an extra Mo atom in amorphous Y2O3, charge +2, Fermi level at mid-gap, mean over cells' lowest sites | DD-PBE0 on r²SCAN geometries (remark: not checked against measurements; a learned potential made the glass; an electronic state is unsure; the glass settled further in some cells) | solution energy (against a free Mo atom): -4.34 eV